compound  case  theory  shortest bond length Mo-Mo [Å]  longest bond length Mo-Mo [Å]  bond length Mo-Cl (to the adsorbate) [Å]
bare (110)-oriented molybdenum surface  surface Mo atom (bonded to 10 Mo, and to Cl of the adsorbate; level with the adsorbate-free surface's top heavy atom) beside intact adsorbed HfCl4, adsorbate coverage of 0.89 per nm²  r2SCAN+rVV10  2.67  3.17  2.72